| crystal | symmetry | theory | stiffness matrix element C44 [GPa] | isotropic Poisson ratio (VRH) | aggregate compressional wave velocity V_P [km/s] | transverse acoustic velocity v_T in polycrystalline form [km/s] | Debye temperature (elastic) [K] |
|---|---|---|---|---|---|---|---|
| tetragonal Cd2HgSeTe2 | I-4m2, no. 119 | PET-OMat-S (machine-learned potential) | 20.53 | 0.329 | 3.021 | 1.526 | 156.7 |